Calculated properties

Task: estimate the revTPSS result for Al2PAs (No. 166) (+2.4% (0001) biaxial strain).
Answer: density of states N(E) averaged over approximately EF ± 0.2 eV 0.327 states/eV per atom, strain energy Es 8.561 meV/atom and mean in-plane stress σ∥ (positive = tensile) 3.413 GPa

Q: What does LAK give for Lu2PdAg (P4/mmm) (+1.5% uniaxial strain along [110], other dimensions held) (remark: doubtful)?
A: The density of states N(E) averaged over approximately EF ± 0.2 eV is 0.525 states/eV per atom and the avg. Fermi velocity vF is 7.132 10⁵ m/s.

Task: estimate the LDA result for CoWF6 (cobalt tungsten fluoride) (No. 148) (remark: doubtful: it relaxed to a cell whose proportions differ from the given one's by over 8%).
Answer: density of states N(E) averaged over approximately EF ± 0.2 eV 0.709 states/eV per atom, spin polarization ratio near the Fermi energy -100 % and maximum local spin moment 2.308 μB

Q: What does OFR2 give for BaScCu2Ge2 (P-3m1) (on the lattice of BaYCu2Ge2)?
A: The density of states N(E) averaged over approximately EF ± 0.2 eV is 0.431 states/eV per atom.

Task: estimate the PBEsol result for Zr3CN2 (No. 164).
Answer: density of states N(E) averaged over approximately EF ± 0.2 eV 0.303 states/eV per atom, Voigt–Reuss–Hill shear modulus 169.2 GPa, Hill-averaged Young's modulus 416.0 GPa, C11 475.0 GPa, C12 137.5 GPa and C13 159.8 GPa

Q: What does PBEsol give for the Mn-Pt compound MnPt5 (No. 65) (-1% (010) biaxial strain)?
A: The density of states N(E) averaged over approximately EF ± 0.2 eV is 1.055 states/eV per atom, the spin polarization ratio near the Fermi energy is 22.39 %, the maximum local spin moment is 3.721 μB, the strain energy Es is 3.179 meV/atom and the mean in-plane stress σ∥ (positive = tensile) is -3.490 GPa.

Task: estimate the HSE03 result for SrSnZnSb2 (Cmc21).
Answer: density of states N(E) averaged over approximately EF ± 0.2 eV 0.102 states/eV per atom

Task: estimate the r2SCAN+rVV10 result for the V-Fe-Rh-Pt compound VFeRhPt (No. 47) (uniaxial strain ε = -0.5% along [001]) (remark: doubtful).
Answer: density of states N(E) averaged over approximately EF ± 0.2 eV 0.499 states/eV per atom, avg. Fermi velocity vF 3.970 10⁵ m/s, spin polarization ratio near the Fermi energy -74.94 % and maximum local spin moment 3.137 μB